{"compound": "KSrBi", "space_group": "P63/mmc", "method": "DFT-PBEsol", "remark": "without LO-TO splitting", "maximum zone-center phonon frequency (no LO-TO splitting) [cm^-1]": 141}
{"compound": "La5NS4 (11-20) surface", "space_group": "#166", "system": "6.0-Å-thick slab", "method": "HISS", "remark": "doubtful: it includes the strain energy of another functional's geometry", "E_surf [J/m2]": 1.10}
{"compound": "Co (cobalt)", "space_group": "#225", "system": "Cd on a lattice site, 1-in-27 replacement", "method": "HSEsol", "electronic density of states near the Fermi level (within about 0.4 eV) [states/eV per atom]": 0.310, "near-EF spin polarization [%]": -51.28, "net spin magnetic moment per cell [μB]": 48.97, "largest on-site spin moment [μB]": 2.045}
{"compound": "Ni2SnAs", "space_group": "#59", "system": "Ge dopant on a Sn site, 1-in-8 replacement", "method": "DFT-r2SCAN", "electronic density of states near the Fermi level (within about 0.4 eV) [states/eV per atom]": 0.495}
{"compound": "Pt2Al3", "space_group": "P-3m1", "system": "Ru substituting for Pt, 1 in 18", "method": "vdW-DF2", "remark": "doubtful: it includes the strain energy of another functional's geometry", "energy of substitution [eV]": 0.93}
{"compound": "Pd4Ag (001) surface", "space_group": "#71", "system": "6.9-Å-thick slab", "method": "DFT-r2SCAN", "mean nearest-neighbour (NN) spacing [angstrom]": 2.694, "slab thickness d between the centres of the outermost atoms [angstrom]": 5.415, "shortest interatomic distance [angstrom]": 2.690}
{"compound": "C15 NbCo2", "space_group": "#227", "system": "Mg dopant on a Co site, 1-in-16 replacement", "method": "DFT-HSE06", "electronic density of states near the Fermi level (within about 0.4 eV) [states/eV per atom]": 0.808}
{"compound": "ZrSe2 (zirconium diselenide)", "space_group": "#166", "method": "rev-vdW-DF2", "volume [Å3/atom]": 26.0}